## LiYTe2 (space group P3m1), hydrogen in an interstitial position (H_i)
r2SCAN+rVV10, against HSE06's band edges results
donor ionization energy: 1.14 eV
Hi acceptor level above the VBM: 0.87 eV
min(ET − EV, EC − ET) for the deepest defect level: 0.87 eV

## cesium magnesium bromide (CsMgBr3) (space group P6_3/mmc), selenium-for-bromine substitution (SeBr)
r2SCAN+rVV10, against HSE06's band edges results
donor ionization energy: 4.46 eV
acceptor ionisation energy (EA − EV): 2.23 eV
min(ET − EV, EC − ET) for the deepest defect level: 2.23 eV

## K2Be3Te4 (space group C222), Sb on Te's site
r2SCAN+rVV10, against HSE06's band edges results
donor ionization energy: 2.03 eV
acceptor ionization energy of the dopant: 1.22 eV
min(ET − EV, EC − ET) for the deepest defect level: 1.22 eV

## delafossite CuRhO2 (space group R-3m), interstitial H
r2SCAN, against HSE06's band edges results
donor ionization energy: 1.77 eV
min(ET − EV, EC − ET) for the deepest defect level: 0.49 eV

## AsPSe3 (space group P2_1/c), hydrogen in an interstitial position (H_i)
r2SCAN+rVV10, against HSE06's band edges results
donor ionization energy: 1.29 eV
Hi acceptor level above the VBM: 1.02 eV
min(ET − EV, EC − ET) for the deepest defect level: 1.02 eV

## cubic lithium bismuthide, hydrogen in an interstitial position (H_i)
r2SCAN+rVV10, against HSE06's band edges results
donor ionization energy: 0.73 eV
Hi acceptor level above the VBM: 0.08 eV
min(ET − EV, EC − ET) for the deepest defect level: 0.08 eV

## Li2ThTe3 (space group C2/m), interstitial H
r2SCAN+rVV10, against HSE06's band edges results
donor ionization energy: 1.07 eV
Hi acceptor level above the VBM: 0.78 eV
min(ET − EV, EC − ET) for the deepest defect level: 0.78 eV

## LuYTe3 (space group R-3), interstitial H
r2SCAN+rVV10, against HSE06's band edges results
donor ionization energy: 0.97 eV
Hi acceptor level above the VBM: 0.59 eV
min(ET − EV, EC − ET) for the deepest defect level: 0.59 eV